r²SCAN run on Eu2PdSi3 (P6/mmm, No. 191) finished: highest mode slope = 8.6 cm-1/GPa, highest mode Gruneisen parameter = 1.44, least Gruneisen parameter of modes from 50 cm-1 = 0.34, bulk modulus = 72 GPa